With DFT-HSE06, we obtain for cubic Cs₂NaFeF₆ [Fm3̄m, #225] a spin-alignment-induced bandgap narrowing in HSE06 of 0.01 eV and a HSE06 band gap Eg for ferromagnetic ordering of 5.30 eV. Calculations on hexagonal Ti₂TaSiC₂ [P6₃/mmc, #194] with DFT-r2SCAN yield a formation enthalpy of -0.85 eV/atom. With r2SCAN+rVV10, we obtain for Na2Sn3Br8 [P-4m2] a relative Sn(s) contribution to the VB-edge states of 34 %. With DFT-PBE, we obtain for tetragonal K₅Te₃ [I4/mcm, #140] a net spin moment of 0.12 μ_B/atom. With r2SCAN+rVV10, we obtain for orthorhombic MnNb₂S₄ [Pnnm, #58] a transport spin polarization for the optimal current direction of 0.0 %, a maximal altermagnetic spin-splitting energy of 0.00 eV, an avg. altermagnetic splitting ΔE_avg of 0.000 eV and an energy by which the lowest altermagnetic ordering is favored over its best non-AM competitor of -54.4 meV per magnetic atom. Calculations on NbXeBr5 [P-1] with r2SCAN+rVV10 yield a formation enthalpy of -0.88 eV/atom. With r2SCAN+rVV10, we obtain for AlCr2VO6 [R3] a mass density of 4.91 g/cm^3, a ΔE vs. competing phases of 25 meV atom⁻¹ and a cohesive energy of the solid of 6.06 eV/atom. With DFT-r2SCAN, we obtain for trigonal Sr₂CaF₆ [P3₁12, #151] an electronic contribution to the dielectric constant from r2SCAN of 2.17. With DFT-PBE, we obtain for CaCO3 [P21/m] a mass density of 2.74 g/cm^3, a ΔE vs. competing phases of 33 meV atom⁻¹ and a cohesive energy of the solid of 6.07 eV/atom. When CaCO3 (R-3c) is measured, the cohesive energy is 2850 kJ/mol (standard enthalpy of atomisation). When CaCO3 (phase not stated) is measured, the density is 2700 kg/m³, or 2.7 g/cm³ (biological mineral). Calculations on orthorhombic CoScTaO₅ [Cmc2₁, #36] with DFT-PBE yield a maximum local magnetic moment of 2.39 Bohr magnetons, a magnetization of 0.00 T and a lowest energy among non-FM spin configurations, referenced to FM of -27 meV per magnetic atom. With DFT-r2SCAN, we obtain for Mn7Ga [Im-3m] a formation enthalpy of -0.06 eV/atom. Calculations on cubic neptunium monotelluride (NpTe) [Fm3̄m, #225] with r2SCAN+rVV10 yield a net spin moment of 0.00 μ_B/atom. Calculations on rhombohedral CaPb₄Te₅ [R3̄m, #166] with r2SCAN+rVV10 yield a calculated direct band gap of 1.21 eV. With DFT-r2SCAN, we obtain for tetragonal CaBeO₂ [I4̄2d, #122] a mass density of 3.33 g/cm^3 and a cohesive energy of the solid of 5.80 eV/atom. With DFT-HSE06, we obtain for trigonal Cs₃As₅O₉ [P31m, #157] a calculated band gap of 4.45 eV. With DFT-r2SCAN, we obtain for perovskite rubidium manganese fluoride [Pm3̄m, #221] a mass density of 4.32 g/cm^3, a ΔE vs. competing phases of -36 meV atom⁻¹ and a cohesive energy of the solid of 4.33 eV/atom. In experiments on it, the density is 4.356 g/cm³ (single crystal). Calculations on orthorhombic strontium hafnate (SrHfO₃) [Cmcm, #63] with DFT-r2SCAN yield a mass density of 7.74 g/cm^3 and a cohesive energy of the solid of 6.88 eV/atom. As measured, SrHfO3 (orthorhombic perovskite, Pnma) has a density of 7.6 g/cm³. Calculations on tetragonal LiSrIrIn₄ [P4/mmm, #123] with DFT-r2SCAN yield a rigidity modulus of 31 GPa and a modulus of elasticity of 78 GPa. Calculations on thiospinel Ni₂CoS₄ with DFT-PBE yield a net spin moment of 0.00 μ_B/atom. Calculations on tetragonal PdTlPb₆ [I4/m, #87] with DFT-r2SCAN yield a formation enthalpy of -0.07 eV/atom. Calculations on orthorhombic Sr(OCN)₂ [Fdd2, #43] with DFT-PBE yield a formation enthalpy of -1.14 eV/atom. With DFT-r2SCAN, we obtain for tetragonal AcCdInO₄ [P4/nmm, #129] a formation enthalpy of -2.09 eV/atom. Calculations on Sr2CoOsO6 [I4/m] with DFT-r2SCAN yield a V/N of 12.1 Å³/atom. With DFT-r2SCAN, we obtain for KIr4As3 [P4/mmm] a mass density of 11.18 g/cm^3, a ΔE vs. competing phases of 150 meV atom⁻¹, a cohesive energy of the solid of 5.04 eV/atom and a D(EF) of 0.55 per eV per atom. Calculations on NaCu4S4 [C2/m] with DFT-r2SCAN yield a mass density of 4.03 g/cm^3, a cohesive energy of the solid of 3.60 eV/atom and a D(EF) of 0.876 per eV per atom. With DFT-r2SCAN, we obtain for CeZr2O6 [P42/nmc] a formation enthalpy of -3.66 eV/atom. With DFT-PBE, we obtain for cubic LiMg₄B₃N₆ [Im3̄m, #229] a V/N of 10.6 Å³/atom. Calculations on rhombohedral LaRe₂Ni₉ [R3̄m, #166] (no spin) with DFT-r2SCAN yield a rigidity modulus of 95 GPa and a modulus of elasticity of 245 GPa. Calculations on hexagonal LuNi₃Si₂ [P6/mmm, #191] with DFT-r2SCAN yield a formation enthalpy of -0.73 eV/atom. Calculations on RbAgSiP2 [Cccm] with DFT-r2SCAN yield a V/N of 26.0 Å³/atom. Calculations on ZnB2O4 [I-4] with GW (G0W0 from r2SCAN) yield a calculated band gap of 8.19 eV. Calculations on KSrSb [P63/mmc] with DFT-PBE yield a V/N of 35.9 Å³/atom.